Calculated properties

Q: What does transition-state theory on optB88-vdW//r2SCAN+rVV10 (no better than guessing on published processes) give for the initial uptake of tetrakis(dimethylamido)hafnium after the inhibitor trimethoxy(propyl)silane (100 Pa; a full layer wherever it stays) on bare W(110) versus amorphous TiO2 with 4.1 OH per nm² (precursor at 10 Pa) (remark: r2SCAN+rVV10 missed its lab check on sticking probabilities; first steps on ideal surfaces, not a film's selectivity; one patch of a glass that a learned potential made; this approach missed its lab check on selectivity; uptake on TiO2 is rough)?
A: The log10[uptake rate on W(110) / uptake rate on TiO2] at 150 °C is -10.9.